First-principles data

Mn2Ge [P63/mmc], dilute Rh dopant / DFT (r2SCAN) (remark: it replaces Mn) / enthalpy of solution at saturation 0.20 eV / volume change 1.1 Å³ per solute atom / magnetic moment of the solute atom 0.1 μ_B
Zr3CuO [Cmcm], dilute Sb solute / DFT (r2SCAN) (remark: it replaces Cu) / enthalpy of solution at saturation 0.68 eV / volume change 9.9 Å³ per solute atom
L10 FePt, dilute P dopant / DFT (r2SCAN) (remark: it replaces Fe) / enthalpy of solution at saturation 1.14 eV / volume change 0.9 Å³ per solute atom
L1₂-ordered Pt3Ag, dilute Sn dopant / DFT (r2SCAN) (remark: it replaces Ag) / enthalpy of solution at saturation 0.03 eV / volume change 2.6 Å³ per solute atom
SrRuO3 [R-3c], dilute Cu solute / DFT (r2SCAN) (remark: it replaces Ru) / enthalpy of solution at saturation -0.30 eV / volume change 2.0 Å³ per solute atom / magnetic moment of the solute atom 0.4 μ_B
Hf2TiN2 [C2/m], dilute Al solute / DFT (r2SCAN) (remark: it replaces Ti) / enthalpy of solution at saturation 1.80 eV / volume change -2.3 Å³ per solute atom
BaMg2Ge2 [I4/mmm], dilute Ca solute / DFT (r2SCAN) (remark: it replaces Ba) / enthalpy of solution at saturation 0.46 eV / volume change -12.1 Å³ per solute atom
WC-type NbN [P-6m2], dilute boron substitutional on nitrogen (BN) / DFT (r2SCAN) / enthalpy of solution at saturation 2.19 eV / volume change 2.7 Å³ per solute atom